Computed values

CaRhSb<sub>2</sub> (space group R3m) by HSE06 hybrid DFT → calculated band gap E<sub>g</sub> 0.00 eV
Fe<sub>2</sub>AgS<sub>3</sub> (space group Cmce) by DFT (PBEsol) → ΔE<sub>f</sub> -0.35 eV/atom
InAl<sub>2</sub>GaAs<sub>2</sub>Sb<sub>2</sub> (space group Cm) by N12 → ΔE<sub>f</sub> -0.12 eV/atom
Pt<sub>5</sub>Al (space group Cmmm) by DFT (PBEsol) → ΔE<sub>f</sub> -0.47 eV/atom
Mg<sub>2</sub>YIn<sub>3</sub> (space group Cmmm), (100) facet, 6.8 Å film by HSE06 hybrid DFT → calculated band gap E<sub>g</sub> 0.00 eV
MgPt2Zn2Ga2 (space group R-3m), neutral H interstitial, 28-atom cell by optB88-vdW → D(E) averaged from about 0.4 eV below to about 0.4 eV above E<sub>F</sub> 0.279 states/eV per atom
Ga<sub>7</sub>P<sub>3</sub>As<sub>3</sub>Sb (space group R3m) by HISS+SOC → calculated maximum gap around the Fermi energy 0.693 eV, calculated energy gap between occupied and unoccupied states 0.693 eV
BaCdBiF, film, in (100) orientation,, about 9 Å thick (on the ordered crystal's own axes) by HSE06 hybrid DFT → calculated band gap E<sub>g</sub> 0.96 eV